Simulation summary

α-PbAlO(BO3) was studied in r2SCAN, where its electron effective mass including polaronic renormalisation equals 1.6 m_e.